formula, theory, interatomic distance from boron to the silicon atom of the leaving ligand in the reactant [angstrom], total Wiberg-Mayer bond order to the leaving ligand, relaxed bond force constant k_relaxed for the bond that dissociates [N/m], Bader charge of the leaving ligand in the reactant [e], De (frozen fragment geometries) [kJ/mol]
gas-phase reaction BMe2(SiMe3) → BMe2 + SiMe3, PBE0-D3(BJ), 2.033, 0.92, 197, 0.55, 355